Computed values

Within r2SCAN, the (201) surface of YS2 (P21/c) is found to have a γ_surf of 0.71 J m-2.
SrZnSn2 (Cmcm) was studied in r2SCAN, where its net magnetization equals 0.00 μB/atom.
Within r2SCAN, MgPd4Au4 (I4/mmm) (nonmagnetic calculation) is found to have an E_f of -0.30 eV per atom.
Within r2SCAN, Zr2NiAl3 (R-3m) is found to have a mass density of 5.37 g cm⁻³, an E_hull (compound itself excluded from the hull) of 8 meV per atom, a cohesive energy E_c of 5.10 eV per atom and a density of states at the Fermi energy of 0.27 per eV per atom.
HfZrC (Imma) was studied in r2SCAN, where its E_f equals -0.75 eV per atom.
SnTe5 (P-3m1) was studied in r2SCAN+rVV10, where its mass density equals 6.68 g cm⁻³, its E_hull (compound itself excluded from the hull) equals 66 meV per atom, its cohesive energy E_c equals 2.70 eV per atom and its density of states at the Fermi energy equals 0.56 per eV per atom.
FeGa4Al (I4/mcm) was studied in r2SCAN, where its G-modulus equals 51 GPa and its Young modulus equals 129 GPa.
Within HSE06, chalcopyrite CuAlTe2 is found to have a computed smallest valence-to-conduction band separation at the same k-point of 2.20 eV. Experimentally, CuAlTe2 (I-42d) has a band gap of 2.06 eV (approximate).